Mo1 Sn2(0001) (P6_222, No. 180), film 12.3 angstroms in thickness | MACE-MPA-0 (machine-learned potential) | surface energy 0.74 J/m²
Fe3Co2Pt (P2/m), (100) surface, 6.3 Å film | DFT (PBEsol) (remark: doubtful: it includes the strain energy of another functional's geometry) | surface energy 2.68 J/m²
delafossite PdCoO2(11-20) (R-3m, No. 166), film 8.4 angstroms in thickness | DFT-LDA (remark: doubtful: it includes the strain energy of another functional's geometry) | surface energy 1.96 J/m²
La1 O1 S1(110) (Cmce, No. 64), film 5.4 angstroms in thickness | PET-MAD-S 1.6+D3(BJ) (machine-learned potential) | surface energy 1.15 J/m²
Ag1 Br2 Cl3 Li1 Na3(100) (Imm2, No. 44), film 4.0 angstroms in thickness | DFT (PBEsol) | surface energy 0.20 J/m²
Cl1 Cs1 I1 Tl1(110) (P4mm, No. 99), film 3.5 angstroms in thickness | DFT (PBEsol) (remark: doubtful: it includes the strain energy of another functional's geometry) | surface energy 0.14 J/m²
Ti2Ni2GeSi (Pmn21), (100) surface, 3.6 Å film | MACE-MPA-0 (machine-learned potential) | surface energy 1.91 J/m²
tetrataenite (NiFe), (101) surface, film 6.2 angstroms in thickness | r²SCAN+rVV10 (remark: doubtful: it includes the strain energy of another functional's geometry) | surface energy 2.64 J/m²
C49 HfSi2(110), film 10.7 angstroms in thickness | DFT (PBE) | surface energy 1.83 J/m²
V2Al5 (P4/mbm), (100) surface, 4.5 Å film | DFT (PBE) (remark: doubtful: it includes the strain energy of another functional's geometry) | surface energy 2.06 J/m²
F8 Pd1 Pt1(100) (C2, No. 5), film 6.7 angstroms in thickness | PET-MAD-S 1.6 (machine-learned potential) | surface energy 0.62 J/m²
Au1 Sn1 Y1(10-10) (P6_3mc, No. 186), film 16.3 angstroms in thickness | DFT (PBE) | surface energy 1.22 J/m²
Sc2InN3 (P-3m1), (10-10) surface, 14.0 Å film | DFT (PBE) (remark: doubtful: it includes the strain energy of another functional's geometry) | surface energy 2.84 J/m²
HfSiO4 (Cmmm), (010) surface, 16.3 Å film | SevenNet-0 (machine-learned potential) | surface energy 1.18 J/m²
HfPtSi2 (Pmn21), (010) surface, 11.4 Å film | DFT (PBEsol) | surface energy 1.98 J/m²
ordered Ga0.5Al0.5N(11-20) (P3m1, No. 156), film 6.3 angstroms in thickness | DFT (PBE) | surface energy 1.88 J/m²
Ca1 Mo1 O4(001) (I4_1/a, No. 88), film 5.5 angstroms in thickness | PET-OMAD-S (machine-learned potential) | surface energy 0.44 J/m²
B1 PbSe(001), film 15.6 angstroms in thickness | PET-OMAD-S (machine-learned potential) | surface energy 0.25 J/m²
2H-ZnS(10-10), film 9.8 angstroms in thickness | r2SCAN meta-GGA | surface energy 0.50 J/m²
Al1 In1 O3(11-20) (R3m, No. 160), film 9.7 angstroms in thickness | DFT-LDA (remark: doubtful: it includes the strain energy of another functional's geometry) | surface energy 1.59 J/m²
Mo1 N2 Ti3(100) (Imm2, No. 44), film 4.2 angstroms in thickness | DFT (PBEsol) (remark: doubtful: it includes the strain energy of another functional's geometry) | surface energy 2.07 J/m²
ordered Mg0.25Cd0.75O(010) (Amm2, No. 38), film 4.3 angstroms in thickness | PET-MAD-S 1.6 (machine-learned potential) (remark: doubtful: this method may have relaxed the cell to another structure than the given one) | surface energy 2.09 J/m²
ordered Zr0.5Ti0.5O2(110) (C2/m, No. 12), film 7.4 angstroms in thickness | PET-OMAD-S (machine-learned potential) | surface energy 0.73 J/m²
TiNbGe4 (Amm2), (010) surface, 5.6 Å film | PET-OMat-S (machine-learned potential) | surface energy 1.43 J/m²